Compound, Functional, Remark, Ni–Pt bond length to the nearest neighbor (q = +1) [Å], Bader charge on Ni (q = +1) [e]
Ni_Se in free-standing monolayer 1T-PtSe2, HSE06, "r2SCAN+rVV10 and HSE06 give different structures; such sites, shapes and spins missed their lab check", 2.50, 0.44